Calculated properties

HSE06 run on O-deficient site (V_O) with added S close to the a-HfO₂/a-SiO₂ interface, in the amorphous HfO₂, 0.3 Å away from interface 1 (remark: one site in one model) finished: net spin moment, q = -2 = 0.00 Bohr magnetons, nearest-neighbour distance of the S atom (S–Si), q = -2 = 2.046 Å, partial charge of the sulfur atom from intrinsic atomic orbitals, charge state -2 = -0.53 e
r2SCAN+rVV10//rev-vdW-DF2 run on BH₃* dissociation into BH₂* + H* on the Ru(10-15) surface at an acac coverage of 1.8 nm⁻², 1.69 nm² cell, acac: acetylacetonate (remark: the same calculation in rev-vdW-DF2 missed its lab check on clean surfaces' barriers; the barrier may be too high, as the path starts above the reactants' lowest state; any barrier to entering the layer is left out) finished: ETS − E(gas-phase reactant) = -2.82 eV
r2SCAN+rVV10 run on TiSi₂(001) (Strukturbericht C54, clean surface), surface Si atom (bonded to Si and 4 Ti, and to Mo of the adsorbate; level with the adsorbate-free surface's top heavy atom; one of 2 alike) beside reacted MoCl5 (split into Cl3Mo (on Si and Ti) and 2 × Cl (on Ti)), adsorbed at an areal density of 0.64/nm² (remark: the thin slab distorts; the surface is metastable, as it has a lower form; may be in another magnetic state; other products may be lower) finished: Si–Si bond length = 2.50 Å, distance from Si to its nearest bonded Ti neighbour = 2.57 Å, longest Si–Ti bond length = 2.81 Å, distance from surface Si to the bonded Mo atom of the adsorbate = 2.52 Å
r2SCAN run on amorphous indium gallium zinc oxide with an atomic ratio of In:Ga:Zn = 1:3:2, Ga atom (bonded to 5 O; to 4 O without the defect; 3.17 Å from the defect) at an O vacancy (charge +2; the missing O was bonded to 2 Ga and 1 Zn; nearest metals Ga at 1.9 Å, Zn at 2.1 Å, Ga at 2.6 Å, Ga at 3.2 Å and Zn at 3.3 Å) (remark: such values missed their lab check; a learned potential made the glass) finished: ⁷¹Ga quadrupole coupling C_Q (eQV_zz/h) = -27.7 MHz, EFG asymmetry parameter η = 0.46
r2SCAN ΔSCF on r2SCAN+rVV10 geometries run on wurtzite ZnO(10-10) fluorinated to 11.9 F/nm², I atom (in H2ISi; bonded to Si) of reacted SiH2I2 (split into FH2ISi (with F from the slab, with no bond to the surface) and I (on Zn)), adsorbed at an areal density of 0.75/nm² (remark: its lab check passed, but had no case like this; the surface is metastable, as it has a lower form; other products may be lower) finished: I 3d5/2 binding energy (referenced to the vacuum level of the adsorbate-free surface, calibrated to one measured line) = 626.31 eV
HSE06 on r2SCAN geometries run on amorphous indium gallium zinc oxide with an atomic ratio of In:Ga:Zn = 1:3:6, O atom (bonded to 1 Ga and 3 Zn; 3.49 Å from the defect) at interstitial H (charge -1; as a hydroxyl; nearest metals Zn at 2.5 Å, Ga at 2.5 Å, Zn at 2.5 Å, Ga at 2.7 Å and Zn at 3.0 Å) (remark: such values missed their lab check; a learned potential made the glass; metals trap two of the electrons, and in HSE06 such forms are almost never as stable as charge +1; includes a lasting rearrangement of the glass) finished: ¹⁷O quadrupolar coupling constant C_Q = 3.60 MHz
HSE06 ΔSCF on r2SCAN+rVV10 geometries run on bare (111) surface of cubic bixbyite In₂O₃, N atom (bonded to 2 C and Hf; one of 2 alike) of intact adsorbed Hf(NEtMe)4, adsorbed at an areal density of 0.56/nm² (remark: not checked against measurements) finished: change in N 1s binding energy from its value for N bonded to 2 C and one Hf in tetrakis(ethylmethylamido)hafnium(IV) vapour = -0.09 eV
ωB97M-V/C-PCM//B3LYP-D4 run on the aqueous cleavage of the Si-Si bond of SiH(SiH3)F-SiH3 (a cluster model of silicon) by OH⁻ with N(CH3)4⁺, 3 further explicit waters, etchant at 1 mol/L, its parts already together, associative path (remark: this method missed its lab check) finished: Gibbs free energy of the reactant complex relative to the separated reactants at 25 °C = 34.2 kJ/mol, Gibbs energy of the addition intermediate at 25 °C measured from the isolated reactants = -31.6 kJ/mol, G_rel(TS2) for Si-Si scission and H transfer (T = 25 °C, isolated reactants = 0) = -6.7 kJ/mol, ΔG of the product complex vs. separated reactants (25 °C) = -130.4 kJ/mol
a mean-field microkinetic model on rev-vdW-DF2 (worse than guessing on published processes) run on thermal ALD of CuAl2 on Al/Cu-terminated θ-CuAl2(101) from Cu(hfac)2, then Al(C2H5)3, doses: 10 Pa for 2 s then 100 Pa for 10 s, with 5 s purges, hfac: hexafluoroacetylacetonate (remark: this model missed its lab check; the precursor already loosens a ligand as it lands; the model has no sink for the precursor's carbon, so any that stays limits growth; saturation is unsure, as dense layers rebuild the surface; no growth of CuAl2, with solid AlF3 favoured; that may be false, as this functional puts deposition too far uphill) finished: net growth per cycle (GPC) of Al at 100 °C = 0.00 atoms/nm², net growth per cycle (GPC) of Cu at 100 °C = 0.00 atoms/nm²
r2SCAN run on amorphous indium gallium zinc oxide with an atomic ratio of In:Ga:Zn = 3:1:2, Zn atom (neighbours O at 1.95, 2.02, 2.03 and 2.04 Å; nearest metal Zn at 3.08 Å; 2.2 Å from the defect) at an O vacancy (charge +2; the missing O was bonded to 2 In and 1 Zn; nearest metals Zn at 2.2 Å, In at 2.6 Å, In at 2.6 Å, Zn at 2.9 Å and In at 3.1 Å) (remark: not checked against measurements; a learned potential made the glass; without the cell's charged background, about 0.2 eV higher per unit of positive charge; with the core hole its sign may differ) finished: Zn 1s binding energy shift in the initial-state approximation, relative to the Zn mean in the pristine film = 0.55 eV, Zn 1s BE shift (initial state only, same atom, defective minus pristine) = 0.79 eV
LAK on r2SCAN geometries run on amorphous indium gallium zinc oxide with an atomic ratio of In:Ga:Zn = 3:2:1, O atom (bonded to 1 In and 2 Ga; to 2 In and 2 Ga without the defect; 2.20 Å from the defect) at interstitial H (charge -1; as a hydroxyl; nearest metals Zn at 2.4 Å, Zn at 2.6 Å, Ga at 2.7 Å, In at 2.7 Å and In at 3.0 Å) (remark: such values missed their lab check; a learned potential made the glass; metals trap two of the electrons, and in HSE06 such forms are almost never as stable as charge +1; includes a lasting rearrangement of the glass) finished: ¹⁷O quadrupolar coupling constant C_Q = 4.13 MHz
HSE06 (partly with r2SCAN force constants) + T-matrix and Boltzmann transport run on zinc-blende GaAs, platinum interstitial, neutral, defect concentration 1 × 10²⁰ cm⁻³ (remark: the same calculation in r2SCAN missed its lab check; rough, as an atom is too loosely held to be harmonic) finished: lattice thermal conductivity at 300 K with a boundary scattering length of 20 nm = 5.21 W m-1 K-1, lattice thermal conductivity at 300 K with a boundary scattering length of 100 nm = 9.19 W m-1 K-1, lattice thermal conductivity at 300 K with a boundary scattering length of 1000 nm = 13.3 W m-1 K-1
HSE06 run on oxygen vacancy near the interface between amorphous Al₂O₃ and ZnO(11-20), within a-Al₂O₃, 4.2 Å beyond interface 2, first shell of 3 Al (remark: one site in one model) finished: net spin moment, q = +2 = 0.00 Bohr magnetons, R_min(Al-Al) across the vacancy (charge +2) = 3.24 Å
r2SCAN+rVV10 run on HfO₂ (amorphous, surface OH: 6.7 nm⁻²), band of the bend of OH bonded to two Hf (the 2nd highest in wavenumber of 6 such; one mode per cell) at the reacting site before the step O-H* + O-HfCl3* → (O)2HfCl2* + HCl (earlier: HfCl4 binds at O-H and loses Cl as HCl), lateral cell size 1.2 nm² (remark: not checked against measurements; one small patch, and a learned potential made the glass) finished: IR intensity per cell from the dynamic dipole normal to the surface = 0.1 km/mol
r2SCAN+rVV10 run on antipolar o-Hf₀.₅Zr₀.₅O₂ (Pbca) with 6.25% Ba cation substitution compensated by 3.12% vacancies on the O sublattice, εxx = εyy = +2% referred to the polar phase's (001) plane, this phase's own lowest-energy orientation, one SQS realization, Hf₁₅Zr₁₅Ba₂O₆₂ (remark: not checked against measurements) finished: shortest lattice parameter of the pseudocubic cell = 4.955 Å, second-longest pseudocubic lattice parameter = 5.136 Å, longest edge of the pseudocubic cell = 5.403 Å
HSE06 run on 4H-SiC, defect pair of a boron atom occupying a carbon lattice site and antisite silicon on the carbon sublattice, 4H polytype, charge 0, spin 1/2, on the quasi-cubic site of C and the quasi-cubic site of C, about C1 symmetry, nucleus: Si with 2 C at 1.85 Å, 1 B at 1.92 Å and 1 Si at 2.19 Å, 1.92 Å from the atom with the most spin finished: spin density integrated over the atom's Voronoi cell = 0.121 electrons, site-projected net spin of s character (PAW sphere) = 0.002 electrons, PAW-sphere p spin population of the atom = 0.064 electrons, atomic d spin population ρd (PAW sphere) = 0.014 electrons
RPBE//rev-vdW-DF2 run on CF₄* on Pt(111) (remark: the same calculation in rev-vdW-DF2 missed its lab check) finished: adsorption energy, with more negative values meaning stronger binding = 0.09 eV, formation energy relative to HF(g), CH₄(g) and H₂(g) = 3.07 eV
ωB97M-V/SMD//B3LYP-D4 run on second transition state in the aqueous cleavage of the Ge-O bond of Ge(OH)3-OH by F⁻, 3 further explicit waters, etchant at 1 mol/L, associative path; at this point: Ge-O breaks and 2 H transfers finished: WBI(Ge–O_leaving) = 0.09, IAO charge on the central Ge atom = 1.79 e, net atomic charge of the leaving O from IAO population analysis = -0.81 e
rev-vdW-DF2 run on the reaction 2 Ni(EtCp)2(g) + 3/2 [AlCl3]2(g) + 5/2 H2(g) → Ni2Al3(s) + 4 cyclo[C(CHCH3)CHCHCHCH](g) + 9 HCl(g) (remark: this method missed its lab check, putting depositions too far uphill) finished: ΔE_elec of reaction = 10.64 eV, thermodynamic driving force as ΔG of reaction at 200 °C, each gas at 1 bar = 5.14 eV, thermodynamic driving force as ΔG of reaction at 300 °C, each gas at 1 bar = 4.12 eV, thermodynamic driving force as ΔG of reaction at 400 °C, each gas at 1 bar = 3.10 eV
RPBE on rescaled r2SCAN geometries run on orthorhombic PdSi (Pnma, orthorhombic), free-standing 1.21 nm thick (010) film, 7-atomic-layer-thick film (remark: this method missed its lab check on elements' work functions) finished: work function = 4.52 eV
HSE06 run on corundum (Al₂O₃), defect pair of a hafnium atom occupying an aluminum lattice site and an aluminum vacancy, charge -3, spin 1/2, about C1 symmetry, nucleus: O with 3 Al at 1.84 to 1.91 Å and 1 Hf at 2.11 Å, 2.11 Å from the atom with the most spin finished: ¹⁷O isotropic hyperfine coupling constant = 2.29 MHz, ¹⁷O dipolar hyperfine coupling T (A∥ = a_iso + 2T) = -5.69 MHz, ¹⁷O CQ = 2.66 MHz, EFG asymmetry parameter η = 0.85, spin density integrated over the atom's Voronoi cell = 0.072 electrons, PAW-sphere p spin population of the atom = 0.013 electrons
ωB97M-V/SMD//B3LYP-D4 run on GeH₃-H with its Ge-H bond oxidized by H₂O₂ and F⁻ in aqueous solution, 3 extra explicit H2O, preassociated etchant at 1 mol/L, concerted oxidation (remark: this method missed its lab check; probably too high, as this functional overestimates saddles with a long O-O bond) finished: transition-state Gibbs free energy relative to separated reactants, Ge-O and H-O formation, Ge-H and O-O cleavage and H transfer at 25 °C = 165.3 kJ/mol
B3LYP-D4/C-PCM run on the second intermediate in the aqueous cleavage of the Si-O bond of Si(OH)3-OH by water (helped by F⁻), 3 further explicit waters, etchant at 1 mol/L, associative path; at this point: adduct finished: length of the Si–O bond to the leaving group = 1.975 Å
ωB97M-V//ωB97X-D3(BJ) run on gas-phase dissociation ZrCl2(NMe2)2⁺ → ZrCl2(NMe2) + NMe2⁺ (rearranged) (remark: not checked against measurements) finished: 0 K dissociation energy = 1.68 eV
ωB97M-V/SMD//B3LYP-D4 run on NH₂O⁻ attack on Si(GeH₃)₃–H (molecular model of SiGe) in water with rupture of the Si–H bond, extra explicit waters: 3, etchant: 1 M, mechanism: associative (remark: this method missed its lab check; the vibrations don't confirm a saddle) finished: Eel(TS1, Si-O formation) − Eel(separated reactants) = -27.1 kJ/mol
RPBE//rev-vdW-DF2 run on Si₂H₆* + Cl* → SiH₃SiH₂* + HCl* step on Si-terminated WSi₂(112) (tetragonal phase) at 8.0 nm⁻² Cl precoverage, simulation cell of 1.24 nm² in the surface plane (remark: the surface itself rearranges; the layer rearranges into a lower form than its reference; the layer has a lower arrangement that the search missed; the barrier may be too high, as the path starts above the reactants' lowest state; the layer rearranges into a higher form than its reference, and a lower one may exist; may include a further rebuilding of the surface) finished: activation energy relative to the separately adsorbed reactants = 2.94 eV
r2SCAN run on interstitial C hopping along the Σ3 (112)[1-10] symmetric tilt grain boundary in RhAl with the CsCl structure (remark: not checked against measurements) finished: diffusion barrier along [1-10] = 1.63 eV, diffusion barrier along [11-1] = 1.69 eV, migration barrier along the easiest direction, referenced to bulk = 1.06 eV, migration barrier in the easiest direction minus the bulk's, plus the segregation energy = -0.98 eV
optB88-vdW//rev-vdW-DF2 run on atomic-N-covered Al/Cu-terminated η2-CuAl(001) surface (axes b < c < a), simulation cell of 1.23 nm² in the surface plane (remark: not checked against measurements; the surface itself rearranges; at best metastable in rev-vdW-DF2) finished: adlayer formation energy per adsorbate at 11.4/nm², with gas-phase N₂ as the reference state = -0.70 eV, adlayer formation energy per adsorbate at 12.2/nm², with gas-phase N₂ as the reference state = -0.54 eV
RPBE-D3//r2SCAN+rVV10 run on NH₂ adsorbed on Ge(100)-(2×1) with one SH and one H per dimer, all SH on the same side of the row, coverage 0.78 per nm², reacted: NH3 (with H from the surface, on Ge) (remark: not checked against measurements; electrons probably enter the slab's conduction band, so it's sensitive to the cell and method; other products may be lower) finished: reactive adsorption energy from the gas (negative if exothermic) = -2.19 eV
HSE06 run on MgO (Fm-3m), Li on Mg's site next to Sc on Mg's site, in its lowest form at each charge (remark: the supercell may bias an open shell's anisotropy; a charge isn't stable at this strain; not checked against measurements) finished: variation in defect formation energy with Fermi level at the top of the valence band, charge state +1, isotropic volume change of -1.5% = 68 meV, change in defect formation energy at -2% biaxial strain in the (001) plane, most favorable orientation, charge state +1, Fermi level at the VBM = 155 meV, change in defect formation energy at -1% strain under uniaxial stress along [110] for charge state +1, most favorable orientation, Fermi level at the VBM = 52 meV, change in defect formation energy at +1% strain under uniaxial stress along [110] for charge state +1, most favorable orientation, Fermi level at the VBM = 1 meV
RPBE ΔSCF on r2SCAN+rVV10 geometries run on bare Cu(111) slab, Si atom (bonded to 2 O and 2 C) of intact adsorbed SiMe2(OMe)2, adsorbed at an areal density of 1.14/nm² (remark: not checked against measurements; the hole is probably overscreened in this small cell) finished: core-level Si 2p3/2 binding-energy shift (relative to Si bonded to 2 O and 2 C in gaseous SiMe2(OMe)2, after adding the adsorbate-free surface's work function) = 0.16 eV
PBEsol run on Al- and Mo-codoped o-Hf₀.₅Zr₀.₅O₂ (Pca2₁), Al at 12.5% and Mo at 6.25% of the cation sublattice, at zero stress, single quasirandom Hf₁₃Zr₁₃Al₄Mo₂O₆₄ supercell without domain walls, tensor axes: 1 long axis, 3 along P (P = 0 in fluorite) (remark: not checked against measurements) finished: e33 piezoelectric coefficient = -1.96 C m⁻², e31 piezoelectric coefficient = -2.74 C m⁻², e32 piezoelectric coefficient = -2.05 C m⁻², e15 piezoelectric coefficient = -0.59 C m⁻², e24 piezoelectric coefficient = 0.67 C m⁻²